{"compound": "monoclinic Hf3VC3N", "space_group": "Cm", "system": "at the lattice parameters of Ti3VC3N", "method": "HSEsol", "calculated energy band gap [eV]": 0.00}
{"compound": "β-gallium monoselenide", "space_group": "P63/mmc", "system": "+1% strain applied along the [0001] axis", "method": "rev-vdW-DF2", "median ħω of optical transitions [eV]": 4.321, "E_strain [meV/atom]": 0.116, "applied uniaxial stress (σ > 0 for tension) [GPa]": 0.304}
{"compound": "tetragonal TaCo6Cu", "space_group": "P4/mmm", "system": "+1% strain applied along the [001] axis", "method": "PBEsol", "calculated energy band gap [eV]": 0.00}
{"compound": "tetragonal CaAgTe2", "space_group": "P4/mmm", "method": "SevenNet-l3i5 (machine-learned potential)", "cell volume per atom [Å3/atom]": 29.3}
{"compound": "rhombohedral Cd2SbCl", "space_group": "R3m", "method": "PET-OMAD-S (machine-learned potential)", "heat of formation [eV/atom]": -0.26}
{"compound": "CO2", "space_group": "P42/mnm", "system": "at 1 GPa", "method": "GW (G0W0@r2SCAN)", "calculated energy band gap [eV]": 10.67}
{"compound": "tetragonal Pb2LiCuS2F2", "space_group": "P-4m2", "method": "HSE06", "me* [m_e]": 0.37}
{"compound": "monoclinic NiWSe4", "space_group": "P2/c", "method": "MS0", "calculated energy band gap [eV]": 0.00}
{"compound": "W2Ru4IrPt", "space_group": "C2", "system": "C2 order", "method": "r2SCAN+D3(BJ)-ATM+SOC", "remark": "doubtful: it includes the strain energy of another functional's geometry", "heat of formation [eV/atom]": -0.24}
{"compound": "orthorhombic LaAuO2", "space_group": "Pnnm", "method": "HSE06", "calculated energy band gap [eV]": 3.37}
{"compound": "orthorhombic FePt5", "space_group": "Cmmm", "system": "non-spin-polarized", "method": "RPA@PBEsol", "remark": "doubtful: it includes the strain energy of another functional's geometry", "ΔE relative to the FM-initialized calculation [meV per Fe atom]": 1148}
{"compound": "monoclinic Cd6SnS3Se4", "space_group": "Cm", "method": "PBEsol", "heat of formation [eV/atom]": -0.50}